Computed values

* CaF2-type PtAl₂, point defect Ge_{Pt}, 1 in every 16 substituted: SG4 (remark: doubtful) substitutional energy 1.68 eV
* ZrTiPt2Si2 in P-4m2, Ga substituting for Si (site 2 of 2), 1 in 8: DFT (PBEsol) substitutional energy 0.78 eV